We ran PBEsol on HSE06 geometries on Hg on Ge's site in diamond-cubic Ge [Fd-3m] (at the measured lattice, charge 0, spin 1, about C3v symmetry, nucleus: Ge with 3 Ge at 2.43 Å and 1 Hg at 2.50 Å, 2.5 Å from the atom with the most spin) (remark: the ground state is unsure; probably depends on the cell's size; sensitive to the k-mesh; rough, as it's sensitive to the k-mesh; the isotropic part lacks core polarization) and found that its isotropic component of the germanium-73 hyperfine tensor is 2.44 MHz and its ⁷³Ge dipolar hyperfine constant T (A∥ = a_iso + 2T) is 0.19 MHz.
When a substitutional Ti impurity at the Ge site (Ti(Ge)) in α-quartz GeO2 [P3_121] (charge +1, spin 1/2, about C1 symmetry, nucleus: Ge with 4 O at 1.71 to 1.85 Å, 1.85 Å from the atom with the most spin) is calculated with PBEsol on HSE06 geometries (remark: a lower, rearranged state exists; the isotropic part lacks core polarization), the isotropic component of the germanium-73 hyperfine tensor is 9.38 MHz and the ⁷³Ge dipolar hyperfine constant T (A∥ = a_iso + 2T) is 0.25 MHz.